Q: What does r²SCAN-D4//ωB97X-D3(BJ) give for the gas-phase dissociative ionization e⁻ + ZrCl3(acac) → ZrCl3⁺ + acac + 2 e⁻ (acac: acetylacetonato) (remark: not checked against measurements)?
A: The thermochemical threshold at 0 K is 12.88 eV.

Q: What does r²SCAN-D4//ωB97X-D3(BJ) give for the gas-phase dissociative electron attachment e⁻ + SiH3(NEtMe) → SiH3 + NEtMe⁻ (remark: not checked against measurements)?
A: The thermochemical threshold at 0 K is 2.90 eV.

Task: estimate the B2GP-PLYP-D3(BJ)//ωB97X-D3(BJ) result for dissociative electron attachment to gas-phase SO₂F₂ yielding SO₂F⁻ + F (remark: not checked against measurements).
Answer: thermochemical threshold at 0 K 0.55 eV

Task: estimate the ωB97M-V//ωB97X-D3(BJ) result for the gas-phase dissociative ionization e⁻ + GaCl2(NMe3) → GaCl(NMe3)⁺ + Cl + 2 e⁻ (remark: not checked against measurements).
Answer: thermochemical threshold at 0 K 10.34 eV

Task: estimate the r²SCAN-D4//ωB97X-D3(BJ) result for the reaction MoCl(CO)₂(g) + e⁻ → Mo(CO)₂⁺(g) + Cl⁻(g) + e⁻ (remark: not checked against measurements; a ground state's spin is unsure).
Answer: thermochemical threshold at 0 K 8.07 eV

Q: What does PBE0-D3(BJ)//ωB97X-D3(BJ) give for the gas-phase dissociative ionization e⁻ + PtMe3(OH) → PtMe2(OH) + CH3⁺ + 2 e⁻ (remark: not checked against measurements)?
A: The thermochemical threshold at 0 K is 12.03 eV.

Task: estimate the B2GP-PLYP-D3(BJ)//ωB97X-D3(BJ) result for the gas-phase dissociative electron attachment e⁻ + GeMeBr → GeBr⁻ + CH3 (remark: not checked against measurements).
Answer: thermochemical threshold at 0 K 1.31 eV

Task: estimate the ωB97M-V//ωB97X-D3(BJ) result for the gas-phase ion-pair formation e⁻ + NbEtF4 → NbEtF3⁺ + F⁻ + e⁻ (remark: not checked against measurements).
Answer: thermochemical threshold at 0 K 9.32 eV

Task: estimate the ωB97M-V//ωB97X-D3(BJ) result for the gas-phase ion-pair formation e⁻ + NClBr2 → NClBr⁺ + Br⁻ + e⁻ (remark: not checked against measurements).
Answer: thermochemical threshold at 0 K 7.59 eV

Task: estimate the PBE0-D3(BJ)//ωB97X-D3(BJ) result for the gas-phase dissociative ionization e⁻ + SiPh(OMe)3 → SiPh(OMe)2 + OCH3⁺ (rearranged) + 2 e⁻ (remark: not checked against measurements).
Answer: thermochemical threshold at 0 K 12.30 eV

Task: estimate the ωB97M-V//ωB97X-D3(BJ) result for the gas-phase dissociative ionization e⁻ + nBuSH → nPr⁺ (rearranged) + CH2SH + 2 e⁻ (parent molecule: 1-butanethiol) (remark: not checked against measurements).
Answer: thermochemical threshold at 0 K 10.58 eV

Q: What does B2GP-PLYP-D3(BJ)//ωB97X-D3(BJ) give for the gas-phase dissociative ionization e⁻ + HfPhCl3 → HfPhCl2 + Cl⁺ + 2 e⁻ (remark: not checked against measurements)?
A: The thermochemical threshold at 0 K is 18.32 eV.